DFT results

r2SCAN meta-GGA run on ilmenite-type ZnSnO₃ (#148) finished: magnetic moment per atom = 0.00 μB per atom
r2SCAN meta-GGA run on Ba2TaMoO6 (P4/mmm) finished: magnetic moment per atom = 0.00 μB per atom
r2SCAN meta-GGA run on Sc8N7 (P4332) finished: magnetic moment per atom = 0.00 μB per atom
r2SCAN meta-GGA run on rhombohedral AcSbO₃ (#161) finished: magnetic moment per atom = 0.00 μB per atom